{"compound": "SnC", "space_group": "P3m1", "method": "PBE", "hole mass (harmonic mean over directions) [m_e]": 0.172}
{"compound": "GdYN2", "space_group": "P-6m2", "method": "AM05+U", "remark": "doubtful: the gap is so narrow that the bands may be inverted", "hole mass (harmonic mean over directions) [m_e]": 0.325}